Simulation summary

r²SCAN+rVV10 gives C8N2F4 in P212121, No. 19 an E_f of -0.33 eV atom⁻¹.

r2SCAN predicts that SnTe2 in I-42d has an E_f of -0.15 eV atom⁻¹.

r2SCAN gives Cd2ScSbO6 in R3, No. 146 an E_f of -2.08 eV atom⁻¹.

rev-vdW-DF2 gives Nb2C in P-3m1, No. 164 an E_f of -0.53 eV atom⁻¹. Experiment gives Nb2C (phase not stated) a formation enthalpy of -195 kJ/mol (298 K).